DFT results

Task: estimate the HSE06 on r2SCAN geometries result for an O atom (bonded to 4 In; 3.11 Å from the defect) at interstitial H (charge +1; as a hydroxyl; nearest metals Zn at 2.3 Å, Zn at 2.5 Å, In at 2.8 Å, In at 2.8 Å and In at 3.0 Å) in a-In-Zn-O (cation ratio In:Zn = 1:3) (remark: such values missed their lab check; a learned potential made the glass; includes a lasting rearrangement of the glass).
Answer: C_Q(¹⁷O) -2.11 MHz

Task: estimate the LAK on r2SCAN geometries result for an O atom (bonded to 1 In, 1 Ga and 1 Zn; 2.84 Å from the defect) at interstitial H (charge -1; as a hydroxyl; nearest metals Zn at 2.4 Å, Ga at 2.4 Å, Zn at 2.4 Å, Zn at 2.7 Å and Ga at 3.1 Å) in a-InGaZnO (In:Ga:Zn = 2:1:3) (remark: such values missed their lab check; a learned potential made the glass; it may ionize in a larger cell; metals trap two of the electrons, and in HSE06 such forms are almost never as stable as charge +1).
Answer: C_Q(¹⁷O) 4.67 MHz

Task: estimate the LAK on r2SCAN geometries result for an O atom (bonded to 2 In and 2 Zn; to 2 In and 1 Zn without the defect; 3.05 Å from the defect) at an O vacancy holding one H (charge -1; as H on metal; the missing O was bonded to 3 In and 1 Zn; nearest metals In at 1.9 Å, In at 2.1 Å, In at 2.6 Å, Zn at 2.7 Å and In at 2.9 Å) in a-In-Zn-O (cation ratio In:Zn = 2:1) (remark: such values missed their lab check; a learned potential made the glass; it may ionize in a larger cell; metals trap two of the electrons, and in HSE06 such forms are almost never as stable as charge +1).
Answer: C_Q(¹⁷O) 3.53 MHz

Q: What does HSE06 on r2SCAN geometries give for an O atom (bonded to 2 In and 1 Zn; 2.89 Å from the defect) at an O vacancy (charge 0; the missing O was bonded to 1 In, 1 Ga and 1 Zn; nearest metals Ga at 1.6 Å, In at 1.6 Å, Zn at 2.0 Å, In at 3.3 Å and Zn at 3.4 Å) in a-InGaZnO (In:Ga:Zn = 2:1:2) (remark: such values missed their lab check; a learned potential made the glass)?
A: The C_Q(¹⁷O) is 5.83 MHz.

Task: estimate the LAK on r2SCAN geometries result for an O atom (bonded to 2 Ga and 1 Zn; 2.91 Å from the defect) at an O vacancy (charge 0; the missing O was bonded to 1 Ga and 2 Zn; nearest metals Ga at 1.5 Å, Zn at 1.5 Å, Zn at 1.8 Å, Ga at 3.1 Å and Zn at 3.2 Å) in a-Ga-Zn-O (cation ratio Ga:Zn = 1:5) (remark: such values missed their lab check; a learned potential made the glass).
Answer: C_Q(¹⁷O) 3.76 MHz

Q: What does r2SCAN give for an O atom (bonded to 1 In and 2 Ga; 3.50 Å from the defect) at an O vacancy (charge +2; the missing O was bonded to 1 In and 2 Ga; nearest metals Ga at 2.4 Å, Ga at 2.6 Å, In at 2.6 Å, In at 3.0 Å and Ga at 3.1 Å) in a-In-Ga-O (cation ratio In:Ga = 1:5) (remark: such values missed their lab check; a learned potential made the glass; includes a lasting rearrangement of the glass)?
A: The C_Q(¹⁷O) is 5.68 MHz and the η (EFG) is 0.52.

Q: What does r2SCAN give for an O atom (bonded to 1 In, 2 Ga and 1 Zn; 3.75 Å from the defect) at an O vacancy holding two H (charge +2; as one H on metal and a hydroxyl; the missing O was bonded to 2 Ga and 1 Zn; nearest metals Ga at 1.6 Å, Zn at 2.7 Å, Ga at 2.8 Å, Ga at 2.8 Å and Ga at 3.1 Å) in amorphous In-Ga-Zn oxide (In:Ga:Zn = 1:2:1) (remark: such values missed their lab check; a learned potential made the glass)?
A: The C_Q(¹⁷O) is -1.12 MHz and the η (EFG) is 0.87.

Q: What does r2SCAN give for an O atom (bonded to 2 In and 2 Zn; 2.93 Å from the defect) at an O vacancy (charge 0; the missing O was bonded to 2 In and 1 Zn; nearest metals In at 1.8 Å, Zn at 2.0 Å, In at 2.1 Å, In at 3.5 Å and Ga at 3.5 Å) in a-InGaZnO (In:Ga:Zn = 4:2:3) (remark: such values missed their lab check; a learned potential made the glass)?
A: The C_Q(¹⁷O) is -1.60 MHz and the η (EFG) is 0.21.

Task: estimate the r2SCAN result for an O atom (bonded to 3 In and 1 Ga; 2.80 Å from the defect) at an O vacancy holding one H (charge -1; as H on metal; the missing O was bonded to 3 In and 1 Ga; nearest metals Ga at 1.5 Å, In at 2.4 Å, In at 2.4 Å, In at 2.5 Å and Ga at 3.6 Å) in amorphous In-Ga oxide (In:Ga = 1:1) (remark: such values missed their lab check; a learned potential made the glass; it may ionize in a larger cell; metals trap two of the electrons, and in HSE06 such forms are almost never as stable as charge +1).
Answer: C_Q(¹⁷O) -2.02 MHz and η (EFG) 0.50

Task: estimate the HSE06 on r2SCAN geometries result for an O atom (bonded to 4 In; 3.38 Å from the defect) at interstitial H (charge -1; as a hydroxyl; nearest metals In at 2.7 Å, In at 2.8 Å, Zn at 2.9 Å, In at 3.2 Å and In at 3.3 Å) in a-InGaZnO (In:Ga:Zn = 10:1:1) (remark: such values missed their lab check; a learned potential made the glass; it may ionize in a larger cell; metals trap two of the electrons, and in HSE06 such forms are almost never as stable as charge +1).
Answer: C_Q(¹⁷O) -2.40 MHz

Task: estimate the r2SCAN result for an O atom (bonded to 4 Zn; 3.81 Å from the defect) at interstitial H (charge +1; as a hydroxyl; nearest metals Zn at 2.3 Å, Zn at 2.5 Å, Ga at 2.6 Å, Zn at 2.8 Å and Zn at 2.9 Å) in a-Ga-Zn-O (cation ratio Ga:Zn = 1:2) (remark: such values missed their lab check; a learned potential made the glass).
Answer: C_Q(¹⁷O) 3.81 MHz and η (EFG) 0.27

Task: estimate the LAK on r2SCAN geometries result for an O atom (bonded to 2 Ga; 3.28 Å from the defect) at an O vacancy holding one H (charge +1; as H on metal; the missing O was bonded to 2 In and 1 Ga; nearest metals In at 1.9 Å, In at 2.1 Å, Ga at 2.8 Å, Zn at 3.3 Å and Ga at 3.4 Å) in a-InGaZnO (In:Ga:Zn = 1:3:2) (remark: such values missed their lab check; a learned potential made the glass).
Answer: C_Q(¹⁷O) -4.77 MHz

Task: estimate the HSE06 on r2SCAN geometries result for an O atom (bonded to 1 In, 1 Ga and 2 Zn; 2.82 Å from the defect) at an O vacancy holding two H (charge +2; as one H on metal and a hydroxyl; the missing O was bonded to 2 In and 2 Zn; nearest metals Zn at 1.9 Å, In at 2.2 Å, In at 2.5 Å, Zn at 2.6 Å and Ga at 3.3 Å) in a-InGaZnO (In:Ga:Zn = 1:1:2) (remark: such values missed their lab check; a learned potential made the glass; the sign means little, as η is near 1).
Answer: C_Q(¹⁷O) 1.70 MHz

Q: What does r2SCAN with semicore states give for an O atom (bonded to 1 Ga and 2 Zn at 1.80 to 1.95 Å) (the 2nd highest in coupling of 3 such) in a-Ga-Zn-O (cation ratio Ga:Zn = 1:1) (defect-free, quenched sample 6) (remark: such values missed their lab check; a learned potential made the glass)?
A: The C_Q(¹⁷O) is 4.73 MHz.

Q: What does r2SCAN give for an O atom (bonded to 2 In, 1 Ga and 1 Zn; 3.38 Å from the defect) at interstitial H (charge +1; as a hydroxyl; nearest metals Ga at 2.6 Å, Zn at 2.6 Å, In at 2.7 Å, In at 2.7 Å and In at 2.7 Å) in a-InGaZnO (In:Ga:Zn = 2:3:1) (remark: such values missed their lab check; a learned potential made the glass; the structure isn't a minimum in HSE06; includes a lasting rearrangement of the glass)?
A: The C_Q(¹⁷O) is 3.26 MHz and the η (EFG) is 0.34.

Task: estimate the LAK on r2SCAN geometries result for an O atom (bonded to 4 Zn; 3.23 Å from the defect) at interstitial H (charge +1; as a hydroxyl; nearest metals Zn at 2.2 Å, Zn at 2.3 Å, Zn at 2.5 Å, Zn at 2.8 Å and Zn at 2.9 Å) in a-In-Zn-O (cation ratio In:Zn = 1:5) (remark: such values missed their lab check; a learned potential made the glass).
Answer: C_Q(¹⁷O) -1.63 MHz